Compound; System; Method; Remark; Result
clean wz-ZnO(101̄0) surface; ordered monolayer of the carboxylic acid C13H23F3O2 (R-COOH → RCOO* + H*, R = 12,12,12-trifluorododecyl, H* on a surface anion); optB88-vdW on rev-vdW-DF2 geometries; this kind of calculation missed its lab check; packing density with the lowest energy per molecule among 2.39, 2.98 and 3.98 2.98 molecules/nm²
bare Ta(110) surface; ordered monolayer of the phosphonic acid C6H6F9O3P (R-PO(OH)2 → RPO3H* + ½ H2, R = 1H,1H,2H,2H-perfluorohexyl); BEEF-vdW on rev-vdW-DF2 geometries; this kind of calculation missed its lab check; packing density with the lowest energy per molecule among 2.61, 3.26 and 3.72 3.72 molecules/nm²
rutile TiO₂, clean (110) surface; ordered monolayer of the carboxylic acid C9H18O2 (R-COOH → RCOO* + H*, R = octyl, H* on a surface anion); optB88-vdW on rev-vdW-DF2 geometries; "this kind of calculation missed its lab check; sensitive to the slab's thickness; at one density or more, not every molecule is bonded to the surface; at one density or more, protons moved, so the layer isn't quite the equation's product"; packing density with the lowest energy per molecule among 2.61, 3.49 and 5.23 2.61 molecules/nm²
bare AlN(10-10); ordered monolayer of the sulfonic acid C8H18O3S (R-SO3H → RSO3* + H*, R = octyl, H* on a surface anion); rev-vdW-DF2; this kind of calculation missed its lab check; packing density with the lowest energy per molecule among 2.59, 3.24 and 4.32 3.24 molecules/nm²
adsorbate-free hexagonal-phase La₂O₃(0001); ordered monolayer of the amine C6H7N (R-NH2 → RNH2*, R = phenyl); rev-vdW-DF2; this kind of calculation missed its lab check; packing density with the lowest energy per molecule among 2.99, 3.74 and 4.99 2.99 molecules/nm²
bare rutile GeO2(110); ordered monolayer of the thiol C10H5F17S (R-SH → RS* + H*, R = 1H,1H,2H,2H-perfluorodecyl, H* on a surface anion); optB88-vdW on rev-vdW-DF2 geometries; "this kind of calculation missed its lab check; sensitive to the slab's thickness"; packing density with the lowest energy per molecule among 2.24, 2.8 and 3.74 2.80 molecules/nm²
bare rutile SnO2(110); ordered monolayer of the carboxylic acid C5H10O2 (R-COOH → RCOO* + H*, R = butyl, H* on a surface anion); r2SCAN+rVV10 on rev-vdW-DF2 geometries; "this kind of calculation missed its lab check; sensitive to the slab's thickness; at one density or more, not every molecule is bonded to the surface; at one density or more, protons moved, so the layer isn't quite the equation's product"; packing density with the lowest energy per molecule among 2.33, 3.11 and 4.66 2.33 molecules/nm²
bare Rh(111); ordered monolayer of the alkyne C20H38 (R-C≡CH → RCC* + ½ H2, R = octadecyl); rev-vdW-DF2; this kind of calculation missed its lab check; packing density with the lowest energy per molecule among 4.02, 4.6 and 5.36 4.02 molecules/nm²
hydroxylated monoclinic HfO₂(1̄11) with terminal and bridging OH densities of 2.3 and 2.3 nm⁻² respectively; ordered monolayer of the silanetriol C12H28O3Si (O-H* + R-Si(OH)3 → O-Si(OH)2R* + H2O, R = dodecyl); r2SCAN+rVV10 on rev-vdW-DF2 geometries; "this kind of calculation missed its lab check; the silanes aren't cross-linked; at one density or more, protons moved, so the layer isn't quite the equation's product; at one density or more, includes a rearrangement of the surface"; surface coverage giving the lowest energy per molecule, out of 2.29 and 4.58 2.29 molecules/nm²
bare Ir(111) surface; ordered monolayer of the phosphonic acid C6H7O3P (R-PO(OH)2 → RPO3* + H2, R = phenyl); BEEF-vdW on rev-vdW-DF2 geometries; this kind of calculation missed its lab check; packing density with the lowest energy per molecule among 3.93, 4.49 and 5.24 3.93 molecules/nm²
bare tetragonal SrTiO3(001), TiO2-ended; ordered monolayer of the alcohol C12H26O (R-OH → RO* + H*, R = dodecyl, H* on a surface anion); rev-vdW-DF2; "this kind of calculation missed its lab check; at one density or more, protons moved, so the layer isn't quite the equation's product"; surface coverage giving the lowest energy per molecule, out of 3.3 and 4.95 3.30 molecules/nm²
bare (110)-oriented RuAl surface; ordered monolayer of the alkyne C20H38 (R-C≡CH → RCC* + ½ H2, R = octadecyl); rev-vdW-DF2; "this kind of calculation missed its lab check; r2SCAN+rVV10's magnetism here may be an artefact"; packing density with the lowest energy per molecule among 3.19, 3.99 and 5.32 3.99 molecules/nm²